DFT results

- amorphous SiO2 with 4.1 Si-CH3 per nm², C atom (in a molecule with no bond to the surface; bonded to 2 H, C and Si) of intact adsorbed Si(nPr)(OMe)3, coverage 0.69 per nm²: r²SCAN+rVV10 (remark: one small patch, and a learned potential made the glass) C–H bond length 1.10 angstrom, C-C bond distance 1.53 angstrom, C–Si bond length 1.85 angstrom, height relative to the topmost heavy atom of the surface before adsorption 1.8 angstrom
- non-crystalline HfO2 carrying 6.7 OH per nm² of surface, C atom (bonded to H and 2 O) of intact adsorbed HCOOH, coverage 0.84 × 10¹⁴ cm⁻²: r²SCAN+rVV10 (remark: one small patch, and a learned potential made the glass; at best metastable, as a reacted form is lower) C–H bond length 1.10 angstrom, length of the shortest carbon–oxygen bond 1.23 angstrom, maximum bond distance r_max(C–O) 1.29 angstrom, height relative to the topmost heavy atom of the surface before adsorption -0.6 angstrom
- Ru(0001) with one fcc-bound H atom per top-layer Ru atom, C atom (in C5H9N2, which has no bond to the surface; bonded to H, C and N; one of 2 alike) of reacted 1,3-dimethylimidazol-2-ylidene (turned into C5H9N2 (with H from the slab, with no bond to the surface)), coverage 0.99 × 10¹⁴ cm⁻²: r²SCAN+rVV10 (remark: other products may be lower) C–H bond length 1.08 angstrom, C-C bond distance 1.36 angstrom, C–N bond length 1.38 angstrom, height relative to the topmost heavy atom of the surface before adsorption 3.7 angstrom